B1 cadmium oxide, Fe_{i} | r²SCAN (remark: with the framework broken) | E_bind (single Fe interstitial) -2.75 eV
trigonal Bi2Mg4O9 (P-3c1, trigonal), Fe_{i} | r²SCAN (remark: may include the filling of a band) | E_bind (single Fe interstitial) 0.65 eV
monoclinic Hf5N2 (C2/c, monoclinic), Fe_{i} | r²SCAN | E_bind (single Fe interstitial) -1.98 eV | volume change on inserting one Fe atom 12.3 Å³ | change in total cell magnetisation on addition of one iron atom 1.56 μB
hexagonal Hf3Al3C5 (P63/mmc, hexagonal), Fe_{i} | r²SCAN | E_bind (single Fe interstitial) -4.31 eV | volume change on inserting one Fe atom 7.2 Å³ | change in total cell magnetisation on addition of one iron atom 1.45 μB
Ti4AlC3 (P63/mmc), interstitial Fe | r²SCAN (remark: with the framework broken) | E_bind (single Fe interstitial) -1.48 eV
triclinic Sr11LaFe6Mo6O36 (P1, triclinic), Fe_{i} | r2SCAN+U | E_bind (single Fe interstitial) -3.32 eV | volume change on inserting one Fe atom 20.1 Å³ | change in total cell magnetisation on addition of one iron atom 2 μB